DFT results

Crystal & Case & Method & Remark & Result \\
\hline
InGaZnO$_{4}$ in a low-density amorphous state at 4.75 g/cm³ & In atom (with a share of the trapped electrons; neighbours O at 2.16, 2.19 and 2.23 Å; nearest metal Zn at 2.62 Å; 1.71 Å from the defect) at an O vacancy holding one H (charge -1; as H on metal; the missing O was bonded to 1 In, 1 Ga and 1 Zn; nearest metals In at 1.7 Å, Zn at 1.8 Å, Ga at 2.3 Å, In at 3.7 Å and In at 4.2 Å) & HSE06 on r²SCAN geometries & such values missed their lab check, which had only other elements; a learned potential made the glass; metals trap two of the electrons, and in HSE06 such forms are almost never as stable as charge +1 & ¹¹⁵In quadrupolar coupling constant C_Q -441 MHz; electric-field-gradient (EFG) asymmetry η 0.60 \\
amorphous phase of In-Ga-Zn-O with 4:2:3 cation stoichiometry & In atom (bonded to 5 O; 3.87 Å from the defect) at an O vacancy (charge 0; the missing O was bonded to 2 In, 1 Ga and 1 Zn; nearest metals In at 1.7 Å, Zn at 1.9 Å, In at 2.5 Å, Ga at 2.6 Å and Zn at 3.5 Å) & LAK on r²SCAN geometries & such values missed their lab check, which had only other elements; a learned potential made the glass; it may ionize in a larger cell & ¹¹⁵In quadrupolar coupling constant C_Q -258 MHz \\
amorphous In-Ga oxide (In:Ga = 1:2) & In atom (bonded to 6 O; 2.95 Å from the defect) at interstitial H (charge +1; as a hydroxyl; nearest metals Ga at 2.4 Å, Ga at 2.5 Å, In at 2.6 Å, In at 2.9 Å and In at 3.1 Å) & HSE06 on r²SCAN geometries & such values missed their lab check, which had only other elements; a learned potential made the glass & ¹¹⁵In quadrupolar coupling constant C_Q -141 MHz \\
amorphous In-Ga-Zn oxide (In:Ga:Zn = 2:1:1) & In atom (bonded to 6 O; 2.81 Å from the defect) at interstitial H (charge +1; as a hydroxyl; nearest metals In at 2.5 Å, Ga at 2.7 Å, In at 2.7 Å, In at 2.8 Å and In at 3.1 Å) & LAK on r²SCAN geometries & such values missed their lab check, which had only other elements; a learned potential made the glass & ¹¹⁵In quadrupolar coupling constant C_Q -213 MHz \\
amorphous phase of In-Ga-Zn-O with 5:1:6 cation stoichiometry & In atom (bonded to 6 O; to 7 O without the defect; 3.96 Å from the defect) at an O vacancy holding one H (charge -1; as H on metal; the missing O was bonded to 1 In and 3 Zn; nearest metals Zn at 1.6 Å, Zn at 1.8 Å, In at 2.0 Å, Zn at 2.2 Å and Zn at 3.1 Å) & HSE06 on r²SCAN geometries & such values missed their lab check, which had only other elements; a learned potential made the glass; it may ionize in a larger cell; metals trap two of the electrons, and in HSE06 such forms are almost never as stable as charge +1 & ¹¹⁵In quadrupolar coupling constant C_Q 222 MHz \\
amorphous In-Zn oxide (In:Zn = 2:1) & In atom (bonded to 6 O; to 5 O without the defect; 2.55 Å from the defect) at interstitial H (charge -1; as a hydroxyl; nearest metals In at 2.5 Å, In at 2.8 Å, In at 2.8 Å, In at 3.1 Å and In at 3.4 Å) & LAK on r²SCAN geometries & such values missed their lab check, which had only other elements; a learned potential made the glass; metals trap two of the electrons, and in HSE06 such forms are almost never as stable as charge +1; includes a lasting rearrangement of the glass & ¹¹⁵In quadrupolar coupling constant C_Q 110 MHz \\
amorphous phase of In-Ga-Zn-O with 1:3:6 cation stoichiometry & In atom (bonded to 5 O; 2.68 Å from the defect) at interstitial H (charge +1; as a hydroxyl; nearest metals Zn at 2.5 Å, Zn at 2.5 Å, In at 2.7 Å, Ga at 2.9 Å and Zn at 3.0 Å) & DFT (r2SCAN) & such values missed their lab check, which had only other elements; a learned potential made the glass; the structure isn't a minimum in HSE06 & ¹¹⁵In quadrupolar coupling constant C_Q 165 MHz; electric-field-gradient (EFG) asymmetry η 0.03 \\
amorphous In-Ga-Zn oxide (In:Ga:Zn = 3:1:2) & In atom (neighbours O at 2.04, 2.05, 2.10, 2.21 and 2.30 Å; nearest metal In at 3.06 Å; 2.0 Å from the defect) at an O vacancy (charge +2; the missing O was bonded to 4 In; nearest metals In at 2.0 Å, In at 2.3 Å, In at 2.4 Å, In at 2.4 Å and Ga at 3.3 Å) & DFT (r2SCAN) & such values missed their lab check, which had only other elements; a learned potential made the glass; includes a lasting rearrangement of the glass & ¹¹⁵In quadrupolar coupling constant C_Q -200 MHz; electric-field-gradient (EFG) asymmetry η 0.17 \\
amorphous phase of In-Ga-Zn-O with 2:1:2 cation stoichiometry & In atom (bonded to 6 O; 3.33 Å from the defect) at interstitial H (charge -1; as a hydroxyl; nearest metals Ga at 2.3 Å, In at 2.4 Å, In at 2.6 Å, Zn at 2.7 Å and In at 2.9 Å) & DFT (r2SCAN) & such values missed their lab check, which had only other elements; a learned potential made the glass; metals trap two of the electrons, and in HSE06 such forms are almost never as stable as charge +1; the sign means little, as η is near 1 & ¹¹⁵In quadrupolar coupling constant C_Q -151 MHz; electric-field-gradient (EFG) asymmetry η 0.97 \\
amorphous phase of In-Ga-Zn-O with 2:2:1 cation stoichiometry & In atom (bonded to 5 O at 2.06 to 2.21 Å), defect-free, quenched sample 1 & r²SCAN with semicore states & such values missed their lab check, which had only other elements; a learned potential made the glass & ¹¹⁵In quadrupolar coupling constant C_Q -238 MHz \\
amorphous In-Ga mixed oxide with a molar In-to-Ga ratio of 1:1 & In atom (bonded to 6 O at 2.06 to 2.30 Å), defect-free, quenched sample 2 & LAK on r²SCAN geometries & such values missed their lab check, which had only other elements; a learned potential made the glass & ¹¹⁵In quadrupolar coupling constant C_Q -204 MHz \\
In$_{2}$O$_{3}$ in the amorphous phase & In atom (bonded to 6 O at 2.08 to 2.31 Å), defect-free, quenched sample 1 & LAK on r²SCAN geometries & such values missed their lab check, which had only other elements; a learned potential made the glass & ¹¹⁵In quadrupolar coupling constant C_Q 234 MHz \\
amorphous In-Ga mixed oxide with a molar In-to-Ga ratio of 3:1 & In atom (bonded to 5 O; to 6 O without the defect; 2.50 Å from the defect) at an O vacancy holding one H (charge +1; as H on metal; the missing O was bonded to 3 In and 1 Ga; nearest metals In at 2.1 Å, In at 2.4 Å, In at 2.5 Å, Ga at 3.2 Å and Ga at 3.4 Å) & DFT (r2SCAN) & such values missed their lab check, which had only other elements; a learned potential made the glass; includes a lasting rearrangement of the glass; the sign means little, as η is near 1 & ¹¹⁵In quadrupolar coupling constant C_Q 289 MHz; electric-field-gradient (EFG) asymmetry η 0.98 \\
amorphous phase of In-Ga-Zn-O with 3:2:1 cation stoichiometry & In atom (bonded to 5 O and 1 H; to 6 O without the defect; 1.79 Å from the defect) at an O vacancy holding one H (charge -1; as H on metal; the missing O was bonded to 2 In and 2 Ga; nearest metals In at 2.0 Å, In at 2.3 Å, Ga at 2.3 Å, Ga at 2.3 Å and In at 2.9 Å) & DFT (r2SCAN) & such values missed their lab check, which had only other elements; a learned potential made the glass; it may ionize in a larger cell; metals trap two of the electrons, and in HSE06 such forms are almost never as stable as charge +1 & ¹¹⁵In quadrupolar coupling constant C_Q -160 MHz; electric-field-gradient (EFG) asymmetry η 0.82 \\
amorphous phase of In-Ga-Zn-O with 4:1:1 cation stoichiometry & In atom (bonded to 6 O; 3.80 Å from the defect) at an O vacancy (charge 0; the missing O was bonded to 2 In and 2 Ga; nearest metals Ga at 1.5 Å, Ga at 1.7 Å, In at 2.3 Å, In at 2.4 Å and Ga at 3.4 Å) & HSE06 on r²SCAN geometries & such values missed their lab check, which had only other elements; a learned potential made the glass; the structure isn't a minimum in HSE06 & ¹¹⁵In quadrupolar coupling constant C_Q -219 MHz \\
amorphous phase of In-Ga-Zn-O with 5:1:3 cation stoichiometry & In atom (bonded to 6 O; 3.83 Å from the defect) at an O vacancy (charge +2; the missing O was bonded to 3 In; nearest metals In at 2.1 Å, In at 2.4 Å, In at 2.5 Å, Ga at 3.1 Å and Zn at 3.5 Å) & HSE06 on r²SCAN geometries & such values missed their lab check, which had only other elements; a learned potential made the glass & ¹¹⁵In quadrupolar coupling constant C_Q -286 MHz \\